Calculated properties

| Formula | Space group | System | Method | Remark | Result |
|---|---|---|---|---|---|
| NaUO$_{4}$ | R$\bar{3}$m, #166 | - | WC | - | average DOS within approximately ±0.2 eV of the Fermi level 0.385 states/eV per atom |
| PtAuIn$_{3}$ | P2/m, #10 | - | mBEEF | - | average DOS within approximately ±0.2 eV of the Fermi level 0.292 states/eV per atom |
| Mn$_{2}$NiGe | P4/mmm, #123 | - | DFT (LDA) | - | average DOS within approximately ±0.2 eV of the Fermi level 0.931 states/eV per atom; average electron speed at the Fermi level 2.315 10⁵ m/s; spin polarization near the Fermi level 11.82 %; maximum site-projected spin moment 1.731 Bohr magnetons; E$_{MAE}$ (easy axis > 0) 0.028 meV per atom; magneto-crystalline anisotropy energy (MAE) per volume (positive values favour an easy axis) 0.408 MJ/m³ |
| ZrNbCN | Pmma, #51 | +1% biaxial strain parallel to (001) | DFT-PBEsol | - | average DOS within approximately ±0.2 eV of the Fermi level 0.253 states/eV per atom; E$_{strained}$ − E$_{unstrained}$ 4.360 meV per atom; mean in-plane stress σ$_{∥}$ (positive = tensile) 6.144 GPa |
| Rb$_{2}$Al$_{2}$PbSn | P4mm, #99 | applied [110]–[001] shear of +2.25% | DFT-HSE06 | doubtful | average DOS within approximately ±0.2 eV of the Fermi level 0.125 states/eV per atom |
| Sn$_{2}$ZrS$_{4}$Te$_{2}$ | P$\bar{3}$m1, #164 | P = 6 GPa | rev-vdW-DF2 | - | average DOS within approximately ±0.2 eV of the Fermi level 0.398 states/eV per atom |
| Sr$_{2}$CaGa$_{2}$As$_{4}$ | C2/m, #12 | -3.6% biaxial strain parallel to (001) | revTPSS | - | average DOS within approximately ±0.2 eV of the Fermi level 0.038 states/eV per atom |
| InGaAsSb | P4/mmm, #123 | P = 1 GPa | optB88-vdW | - | average DOS within approximately ±0.2 eV of the Fermi level 0.613 states/eV per atom; average electron speed at the Fermi level 7.716 10⁵ m/s |